{"formula": "gaseous pyrrole", "case": "C atom (bonded to H and 2 C; one of 2 alike), molecule in isolation", "xc": "r2SCAN+rVV10", "bond length d(C-H) [Å]": 1.08, "shortest C–C bond length [Å]": 1.37, "longest C–C bond length [Å]": 1.42}
{"formula": "H in-diffusion at Si-terminated CoSi2(111)", "case": "2.0 × 10¹⁴ H atoms/cm², from the preferred adsorption site to the preferred site up to 2.58 Å below the surface", "xc": "RPBE on rescaled rev-vdW-DF2 geometries", "remark": "not checked against measurements; the thin clean slab is slightly more stable with its upper planes slid", "ZPE-uncorrected overall barrier [eV]": 1.29}
{"formula": "gaseous GeH2I", "case": "name: iodogermyl radical", "xc": "ωB97X-D3(BJ)", "harmonic frequency ω_1 (of 6 modes, lowest first) [cm-1]": 270, "harmonic frequency ω_2 (of 6 modes, lowest first) [cm-1]": 554, "harmonic frequency ω_3 (of 6 modes, lowest first) [cm-1]": 629, "harmonic frequency ω_4 (of 6 modes, lowest first) [cm-1]": 844, "harmonic frequency ω_5 (of 6 modes, lowest first) [cm-1]": 2112, "harmonic frequency ω_6 (of 6 modes, lowest first) [cm-1]": 2148}
{"formula": "CsCl-type RhAl Σ3 (55-1)/(117)[1-10] asymmetric tilt boundary", "xc": "DFT (r2SCAN)", "minimum Al-Al internuclear distance [Å]": 2.70, "closest Al-Rh approach [Å]": 2.42, "minimum Rh-Rh internuclear distance [Å]": 2.73}
{"formula": "gas-phase ion-pair formation e⁻ + AlMe2(SH) → AlMe2⁺ + SH⁻ + e⁻", "xc": "B2GP-PLYP-D3(BJ)//ωB97X-D3(BJ)", "remark": "not checked against measurements", "thermochemical onset at 0 K [eV]": 8.08}
{"formula": "model structure 3 for the SiO2-on-Si(001) system", "case": "added F atom (bonded to 1 Si at 1.61 Å; 0.1 Å into the Si from the interface) at a Si dangling bond (backed by three Si, a centre of the Pb family) with added F (charge 0; 0.5 Å into the Si from the interface) in a stack", "xc": "hybrid DFT (HSE06)", "remark": "one small model of the interface", "ground-state intrinsic atomic orbital (IAO) charge on the fluorine atom [e]": -0.54}
{"formula": "amorphous oxide of In and Ga in the atomic ratio 3:1", "case": "In atom (neighbours O at 2.07, 2.07, 2.16, 2.29 and 2.29 Å; nearest metal Ga at 3.01 Å; 2.13 Å from the defect) at an O vacancy (charge +1; the missing O was bonded to 2 In and 1 Ga; nearest metals Ga at 1.8 Å, In at 2.1 Å, In at 2.7 Å, In at 2.9 Å and In at 3.7 Å)", "xc": "LAK on r2SCAN geometries", "remark": "a learned potential made the glass; this form is never the stable one in HSE06", "l = 0 component of the spin population in the atom's PAW augmentation sphere [electrons]": 0.009, "p component of the local spin magnetization in the PAW sphere [electrons]": 0.016, "d component of the site-projected spin magnetisation (PAW sphere) [electrons]": 0.013}
{"formula": "stepped Si(001)-(2×1) with rebonded SB steps, H-terminated except at the reaction site", "case": "reaction SiCl4(g) → SiCl3* + Cl* (dissociative adsorption) at the two atoms of the upper terrace's last dimer (bare Si and bare Si), lateral cell area of 4.73 nm²", "xc": "r2SCAN+rVV10", "ZPE correction to the activation barrier, relative to the adsorbed state [eV]": -0.02, "ZPE(TS) − ZPE(separated reactants) [eV]": -0.01, "ZPE correction to the adsorption energy of the unreacted adsorbed state [eV]": 0.01, "zero-point energy correction to the reaction energy from the separated reactants to the product [eV]": 0.03}
{"formula": "gaseous SiCl3(OAc)", "case": "name: (acetato)trichlorosilane", "xc": "ωB97M-V//ωB97X-D3(BJ)", "remark": "not checked against measurements", "vertical ionization energy [eV]": 10.89, "adiabatic ionization potential [eV]": 10.19, "adiabatic electron affinity (EA_a) [eV]": 0.52, "vertical detachment energy of the anion [eV]": 2.72}
{"formula": "hydrogenated amorphous silicon carbide (SiC:H) with 42% H (modelled as Si40C44H60)", "case": "reaction Si-C + NH3 → Si-NH2 + H-C of one molecule with one Si-C bond, at one 1.88 Å bond picked as typical, with the attacked Si bonded to 4 C, and the leaving C to 2 H and 2 Si at angles of 107°, 108° and 111° to the bond", "xc": "rev-vdW-DF2 on r2SCAN+rVV10 geometries", "remark": "not checked against measurements; the glass is a bond-switching model", "E(pre-reaction complex) − E(empty glass) − E(free molecule) [eV]": -0.30}
{"formula": "isolated neutral Nb–Rh diatomic system", "case": "lowest electronic state found, classical scattering, repulsive part of the potential, Rh projectile on a stationary Nb target, lab-frame energy", "xc": "scalar-relativistic r2SCAN", "remark": "not checked against measurements", "nuclear stopping cross-section S_n(E) at E = 211 eV [eV Å²]": 466, "nuclear stopping cross-section S_n(E) at E = 632 eV [eV Å²]": 942, "nuclear stopping cross-section S_n(E) at E = 2108 eV [eV Å²]": 1850, "nuclear stopping cross-section S_n(E) at E = 6323 eV [eV Å²]": 2970}
{"formula": "gaseous trimethylgallium (GaMe3)", "case": "Ga atom (bonded to 3 C), molecule in isolation", "xc": "RPBE ΔSCF on r2SCAN+rVV10 geometries", "remark": "its lab check passed, but lacked some of these elements; its calibration, in a metal, may not carry over", "Ga 2p3/2 ionization potential (IP, relative to vacuum, aligned to one experimental line) [eV]": 1123.01}
{"formula": "gas-phase reaction Ru(tmm)(CO)2 + C6H5OH → RuH(OC6H5)(tmm)(CO)2", "case": "second reactant: a molecular model of a phenolic hydroxyl; surface modeled: an oxidised carbon mask, or a resist; tmm: trimethylenemethane", "xc": "transition-state theory with Eckart tunneling on ωB97M-V//ωB97X-D3(BJ) (ωB97X-V for some structures)", "remark": "not checked against measurements; in ωB97M-V at 300 °C it's limited by the product's own Gibbs energy, so only an upper bound; a species has a lower, rearranged form; a lower saddle may exist; needs a change of spin, so may be far slower; a species is a high-lying triplet, not what would really form", "log10(k_∞/k_coll) at 100 °C on the singlet surface": -26.5, "log10(k_∞/k_coll) at 200 °C on the singlet surface": -21.8, "log10(k_∞/k_coll) at 300 °C on the singlet surface": -18.7, "log10(k_∞/k_coll) at 400 °C on the singlet surface": -16.5}
{"formula": "amorphous InGaZnO_x (In/Ga/Zn molar ratio 2/1/1)", "case": "Ga atom (neighbours O at 1.84, 1.85 and 1.91 Å; H at 1.62 Å; nearest metal Zn at 2.69 Å; 1.62 Å from the defect) at an O vacancy holding one H (charge +1; as H on metal; the missing O was bonded to 2 Ga and 1 Zn; nearest metals Ga at 1.8 Å, Zn at 1.9 Å, Ga at 2.6 Å, Ga at 2.7 Å and Ga at 3.7 Å)", "xc": "LAK ΔSCF on r2SCAN geometries", "remark": "not checked against measurements; a learned potential made the glass; without the cell's charged background, about 0.2 eV higher per unit of positive charge", "Ga 2p core-level binding energy shift relative to the Ga average in the defect-free film [eV]": 0.19}
{"formula": "low-density amorphous InGaZnO4 (5.53 g/cm³)", "case": "In atom (neighbours O at 2.10, 2.12, 2.14, 2.22, 2.36 and 2.46 Å; nearest metal Zn at 3.07 Å; 3.0 Å from the defect) at an O vacancy (charge +2; the missing O was bonded to 2 In and 1 Ga; nearest metals In at 2.5 Å, Ga at 3.0 Å, In at 3.0 Å, Zn at 3.1 Å and In at 3.3 Å)", "xc": "LAK ΔSCF on r2SCAN geometries", "remark": "not checked against measurements; a learned potential made the glass; without the cell's charged background, about 0.2 eV higher per unit of positive charge", "In 3d core-level binding energy shift relative to the In average in the defect-free film [eV]": 0.17}
{"formula": "amorphous InGaZnO_x (In/Ga/Zn molar ratio 1/4/1)", "case": "O atom (bonded to 1 In and 2 Ga; 3.22 Å from the defect) at interstitial H (charge +1; as a hydroxyl; nearest metals Ga at 2.4 Å, Ga at 2.5 Å, Ga at 2.6 Å, Ga at 2.6 Å and In at 2.7 Å)", "xc": "DFT (r2SCAN)", "remark": "not checked against measurements; a learned potential made the glass; without the cell's charged background, about 0.2 eV higher per unit of positive charge; with the core hole its sign may differ", "initial-state O 1s core-level binding energy shift relative to the O average in the defect-free film [eV]": 0.38, "initial-state O 1s core-level binding energy shift relative to the same atom in the defect-free structure [eV]": 0.09}
{"formula": "*RuH(PF3)4 → *Ru(PF3)4 + *H on RuAl(100) (Al-terminated)", "xc": "rev-vdW-DF2", "remark": "this method missed its lab check; only an estimate, as no saddle converged", "activation energy from the adsorbed reactant [eV]": 0.12}
{"formula": "amorphous InGaZnO_x (In/Ga/Zn molar ratio 1/2/1)", "case": "O atom (bonded to 3 In and 1 Ga; 3.81 Å from the defect) at interstitial H (charge +1; as a hydroxyl; nearest metals Zn at 2.5 Å, Zn at 2.5 Å, Zn at 2.5 Å, Ga at 3.2 Å and Ga at 3.2 Å)", "xc": "LAK on r2SCAN geometries", "remark": "such values missed their lab check; a learned potential made the glass", "¹⁷O quadrupolar coupling constant C_Q [MHz]": -2.82}
{"formula": "bare Pt(111)", "case": "reaction [C5H7O2]* + Ru(tmm)(CO)3 → [C5H7O2]Ru(tmm)(CO)2* + CO (Ru(tmm)(CO)3 = tricarbonyl(trimethylenemethane)ruthenium) at a full inhibitor layer of acetylacetone (enol) (bound by Hacac → C5H7O2* + ½ H2; 2.4 per nm²), 1.67 nm² cell", "xc": "r2SCAN+rVV10", "remark": "not checked against measurements", "reaction energy with the products still adsorbed, referenced to the separated reactants [eV]": 0.79, "overall energy change of reaction from isolated reactants to isolated products [eV]": 0.97}
{"formula": "F2 on Cl-terminated Si0.5Ge0.5(100)-(2×1), with one Cl per dimer atom", "case": "molecularly adsorbed at 0.82 per nm²", "xc": "rev-vdW-DF2//r2SCAN+rVV10", "remark": "not checked against measurements; one random arrangement of the alloy; at best metastable, as a reacted form is lower in r2SCAN+rVV10", "adsorption energy (negative if bound) [eV]": -0.15}
{"formula": "gaseous TiCl(NH2)", "case": "name: amidochlorotitanium", "xc": "binary-encounter-Bethe (BEB) theory on Hartree-Fock orbitals with an ωB97M-V threshold", "remark": "not checked against measurements; Hartree-Fock's electronic state may differ from DFT's", "maximum total electron ionization cross section σ_max [Å²]": 9.65, "electron energy at the ionization cross section maximum [eV]": 73}
{"formula": "a parallel bilayer of ZrS2 on GaSe with its upper layer shifted 7/12 of the cell's long diagonal from AbbA AbC stacking", "case": "sites lettered from the bottom, anions in capitals, strained to a common lattice, AbbA BcA is at 1/3", "xc": "r2SCAN+rVV10", "remark": "not checked against measurements", "E − E(AbbA BcA) [meV per unit cell]": 17.71, "interlayer spacing d (between the facing atomic planes) [Å]": 3.262, "electrostatic potential difference (vacuum above minus vacuum below) [mV]": -25.7}
{"formula": "gaseous [Hf(nPr)4]2", "xc": "PBE0-D3(BJ)", "shortest Hf-C distance, centre to ligand [Å]": 2.210, "maximum Hf-C distance between the central atom and its ligands [Å]": 2.438, "q_IAO of the central Hf [e]": 1.34, "net atomic charge of the central hafnium atom by Bader partitioning [e]": 2.26, "distance between the two central atoms [Å]": 3.139}
{"formula": "one Na atom on a perfect, vacancy-free 1H-MoSe2 ML sheet (freestanding)", "case": "at the saddle point for penetration through the sheet", "xc": "r2SCAN+rVV10", "distortion energy of the sheet [eV]": 5.73}
{"formula": "interstitial H near the a-SiO2/a-InGaZnO4 interface (model 2)", "case": "3.5 Å deep in the amorphous InGaZnO4 measured from interface #2, number of bonds: 1 to O for charge +1 e, 1 to Ga and 1 to In for charge -1 e", "xc": "DFT (r2SCAN)", "remark": "one site in one model; not converged with the cell's size; a charge may be bound only by the small cell; its depth differs with its charge; the same calculation in HSE06 missed its lab check", "effective Hubbard correlation energy U of the defect at charge 0 [eV]": -4.74}
{"formula": "H3PO4-mediated Si–O bond cleavage of Si(OH)F2-OH in water", "case": "3 additional explicit H₂O, etchant at 1 mol L⁻¹, associative reaction path", "xc": "r2SCAN-D4/SMD//B3LYP-D4", "remark": "this method missed its lab check", "largest free energy barrier at 25 °C measured from the reactants or any preceding minimum [kJ mol⁻¹]": 29.0, "base-10 logarithm of the per-bond Eyring rate in s⁻¹ at 25 °C and an etchant concentration of 1 mol L⁻¹": 7.7}
{"formula": "bare GaN(10-10)", "case": "etch step *NH + HF(g) → F (on 1 Ga) + *NH-H (HF splitting its H-F bond; once the site has reacted with 1 HF), 0.99 nm² cell", "xc": "transition-state theory on r2SCAN+rVV10", "remark": "not checked against measurements; a higher saddle may lie on the way", "log10 of the forward rate per vacant site (s⁻¹) from the gas at a reactant partial pressure of 1 Torr and 600 °C": 4.6, "log10 of the rate constant in s⁻¹ for reaction from the adsorbed state at 25 °C": -2.3, "log10 of the rate constant in s⁻¹ for reaction from the adsorbed state at 250 °C": 4.3, "log10 of the rate constant in s⁻¹ for reaction from the adsorbed state at 600 °C": 7.9}
{"formula": "α-quartz SiO2(0001) slab at a geminal hydroxyl coverage of 9.7 OH/nm²", "case": "etch step (*O)2SiF2 + H2O(g) + H2O(g) → (*O)SiF2(OH) + *OH + H2O(g) (H2O breaking the Si-O back bond, with a second H2O as the proton's relay), 1.44 nm² slab model", "xc": "RPBE//r2SCAN+rVV10", "remark": "not checked against measurements; a better way to the gas may need less", "energy required to desorb the volatile reaction product [eV]": 0.12}
{"formula": "layer of adsorbed NH2 on silicon-terminated TaSi2 (10-12)", "case": "lateral cell area: 1.53 nm²", "xc": "r2SCAN+rVV10//rev-vdW-DF2", "remark": "not checked against measurements", "mean reaction energy per adsorbate for forming the adlayer from NH3(g) and H2(g), at 0.7 nm⁻² [eV]": -1.36, "mean reaction energy per adsorbate for forming the adlayer from NH3(g) and H2(g), at 2.0 nm⁻² [eV]": -1.31, "mean reaction energy per adsorbate for forming the adlayer from NH3(g) and H2(g), at 3.9 nm⁻² [eV]": -1.12}
{"formula": "CrB-type AlHf", "sg": "Cmcm", "xc": "TASK", "remark": "not checked against measurements", "Sharvin conductance per unit area through the (111) plane [×10¹⁵ S/m²]": 0.728, "mean ballistic G/A, averaged over all planes [×10¹⁵ S/m²]": 0.595}
{"formula": "amorphous indium gallium zinc oxide (In:Ga:Zn = 1:3:6 in atomic ratio) with interstitial oxygen", "case": "at a site where it rests at charge 0 as a peroxide ion, with O bonded to Ga at 2.25 Å, In at 2.27 Å, and O bonded to Ga at 1.92 Å, Zn at 2.03 Å, Zn at 2.27 Å, Fermi level at the conduction band minimum, against ½O2", "xc": "hybrid DFT (HSE06)", "remark": "a learned potential made the glass; not checked against measurements, and a related check on crystals missed; a single hole may be bound too weakly; one site in one model", "formation energy of the defect in the -1 charge state [eV]": 0.21}
{"formula": "TiSi (titanium silicide)", "sg": "Pnma", "case": "O diffusing interstitially", "xc": "DFT (r2SCAN)", "remark": "not checked against measurements", "migration energy E_m along [010] excluding zero-point energy [eV]": 0.67, "migration energy E_m along [010] including zero-point energy [eV]": 0.65}